compound  symmetry  functional  remark  result
Cr3Rh7  C2/m, monoclinic  DFT (r2SCAN)  -  enthalpy of formation -0.1 eV per atom
CaNiPN  P4/nmm, tetragonal  DFT (r2SCAN)  -  unscreened Drude plasma frequency ħω_p 3.63 eV; smallest principal value of unscreened ħω_p 1.76 eV; position of the lowest plasmon resonance 1.74 eV; transparency window width above the plasmon energy 0.00 eV; solar absorptance of an opaque sample 60 %; luminous transmittance of a 10 nm thick film 69 %
CsPdTc2O8  C2/m  DFT (r2SCAN)  -  mean Cs Bader volume 36.3 Å3; mean Pd Bader volume 15.7 Å3; mean Tc Bader volume 11.7 Å3; mean O Bader volume 17.3 Å3
BiTiS2  P3m1, trigonal  r2SCAN+rVV10  -  first-neighbor distance r(Ti–S) 2.43 Å; first-neighbor distance r(Bi–S) 2.71 Å
Na2BiInCl6  R3, rhombohedral  r2SCAN+rVV10  -  3p orbital population per Cl atom (occupied states) 5.5; normalized first moment of the occupied Cl 3p projected density of states about the VBM -2.52 eV
RbHgSe  Pmm2, orthorhombic  r2SCAN+rVV10  -  first-neighbor distance r(Hg–Se) 2.44 Å; first-neighbor distance r(Rb–Se) 3.43 Å
Li2YAcTe4  P2/m, monoclinic  r2SCAN+rVV10  -  theoretical band-gap energy 1.4 eV
Mg2Au8Sb  C2/m, monoclinic  DFT (r2SCAN)  -  volume-normalised absorption cross-section of a small spherical particle in water over 400–700 nm 16 μm²/μm³; volume-normalised absorption cross-section of a small spherical particle in water over 700–1350 nm 2.9 μm²/μm³
Cs4PbGe3Br12  Im-3m, cubic  r2SCAN+rVV10  -  mean Bader effective charge QB of Cs 0.87 e; mean Bader effective charge QB of Pb 1.15 e; mean Bader effective charge QB of Ge 1.01 e; mean Bader effective charge QB of Br -0.64 e
Mn3PdP2  Pmc2_1, orthorhombic  DFT (r2SCAN)  metallic, and in good metals electrons carry most of the heat  K/μ 1.92; P-wave velocity VP 4.99 km/s; transverse speed of sound 2.77 km/s; average elastic wave velocity vm 3.08 km/s; TD 379 K; minimum lattice contribution to the thermal conductivity 1.0 W/(m K)
Sc6Ir5Ga  Immm, orthorhombic  DFT (r2SCAN)  -  energy width ΔE of the hyperbolic window 0.00 eV; interband ε2 averaged over 800–2500 nm 73
Zr3Ni2Ru  P4/mmm, tetragonal  DFT (r2SCAN)  -  enthalpy of formation -0.4 eV per atom
K4Ni3O6  P1, triclinic  r2SCAN+U  -  band-gap shift per unit pressure -15.6 meV/GPa; theoretical bandgap volume deformation potential αV 0.64 eV; theoretical change in the smallest direct energy gap per unit volumetric strain 0.56 eV; volume scaling exponent of the magnetic moment 0.27; bulk modulus B 40.9 GPa
Y3NiAl2  Pnma, orthorhombic  DFT (r2SCAN)  -  net spin moment 0.1 μB/atom
Tl2BiCuCl6  I4mm, tetragonal  r2SCAN shifted to the HSE06 gap + SOC  -  theoretical absorption onset relative to the band gap 0.45 eV; lowest photon energy with direct absorption coefficient α_dir ≥ 10 μm⁻¹ 2.34 eV; direct-transition absorption coefficient α(589 nm) 0.00 per μm; ideal solar cell efficiency for a 0.5 μm thick absorber with direct absorption only 14.4 %
Mg5Zn  Amm2, orthorhombic  DFT (r2SCAN)  -  first-neighbor distance r(Mg–Zn) 2.97 Å; shortest Mg–Mg distance 2.99 Å
Mg2AgZnGa  P21/m  DFT (r2SCAN)  -  bulk modulus K 65 GPa
Cs2AgPdCl5  P4/mmm, tetragonal  r2SCAN+rVV10 shifted to the HSE06 gap  -  theoretical absorption onset relative to the band gap 0.68 eV; lowest photon energy with direct absorption coefficient α_dir ≥ 10 μm⁻¹ 2.43 eV; direct-transition absorption coefficient α(589 nm) 0.00 per μm; ideal solar cell efficiency for a 0.5 μm thick absorber with direct absorption only 11.9 %
K3VO4·7H2O  P2_1, monoclinic  DFT (r2SCAN)  -  vanadium electric field gradient (Vzz) -0.32 ×10²¹ V/m²; EFG asymmetry (V) 0.80; absolute value of the nuclear quadrupole coupling constant of vanadium 0.400 MHz; frequency of the uppermost V NQR line 0.080 MHz
C13H14N2O3S  P-1, triclinic  r2SCAN+rVV10  -  energy above hull (E_hull) 189 meV/atom; cohesive energy Ec 4.90 eV per atom; crystallographic density Dx 1.54 g/cc
Ba2MnSnTe5  Cmc21  r2SCAN+rVV10  -  5p orbital population per Sn atom (occupied states) 2.3; 5s orbital population per Te atom (occupied states) 1.8; mean energy of the filled tellurium 5s states measured from the Fermi level -10.56 eV; 5p orbital population per Te atom (occupied states) 4.9; mean energy of the filled tellurium 5p states measured from the Fermi level -1.99 eV
PrRe2  P63/mmc  DFT (r2SCAN)  -  interband ε2 at 3 eV 19; interband ε2 at 5 eV 11
Co2TeO3  C2/c, monoclinic  r2SCAN+U  -  3d orbital population per Co atom (occupied states) 7.2; normalized first moment of the occupied Co 3d projected density of states about the VBM -4.29 eV; 5s orbital population per Te atom (occupied states) 1.6; normalized first moment of the occupied Te 5s projected density of states about the VBM -11.08 eV; 5p orbital population per Te atom (occupied states) 3.0; normalized first moment of the occupied Te 5p projected density of states about the VBM -3.90 eV
Cu4SnSb  F-43m  DFT (r2SCAN)  -  Drude plasma frequency 7.15 eV; root-mean-square Fermi velocity 10.0 ×10⁵ m/s; ρλ 10.5 ×10⁻¹⁶ Ω m²
Sc3Ga2  I4/mcm  DFT (r2SCAN)  -  shortest Ga–Ga distance 2.64 Å; first-neighbor distance r(Sc–Ga) 2.73 Å
BaMg2Zn3  Cmcm  DFT (r2SCAN)  -  shortest Zn–Zn distance 2.51 Å; first-neighbor distance r(Mg–Zn) 2.76 Å; first-neighbor distance r(Ba–Zn) 3.56 Å
K6Au2HgO  C2/m  DFT (r2SCAN)  -  mean Bader effective charge QB of K 0.72 e; mean Bader effective charge QB of Au -1.09 e; mean Bader effective charge QB of Hg -0.59 e; mean Bader effective charge QB of O -1.53 e
La8AsP3Te4  R-3m, rhombohedral  r2SCAN+rVV10  metallic, and in good metals electrons carry most of the heat  K/μ 1.79; P-wave velocity VP 4.43 km/s; transverse speed of sound 2.50 km/s; average elastic wave velocity vm 2.78 km/s; TD 265 K; minimum lattice contribution to the thermal conductivity 0.53 W/(m K)
Li2Cd3Br8  C2/m, monoclinic  DFT (r2SCAN)  -  r2SCAN gap without SOC 3.34 eV
PbTc2O3F6  P-3m1, trigonal  hybrid DFT (HSE06)  -  theoretical band-gap energy 0.0 eV
KBC4O8  Cmcm, orthorhombic  r2SCAN shifted to the HSE06 gap  -  long-wavelength refractive index 1.54; ε∞ 2.37; index of refraction at 589 nm 1.55; Δn (long-wavelength limit) 0.249; birefringence at a wavelength of 589 nm 0.264; Abbe number 52
YCu6O8Br  Fm-3m, cubic  hybrid DFT (HSE06)  -  theoretical band-gap energy 0.0 eV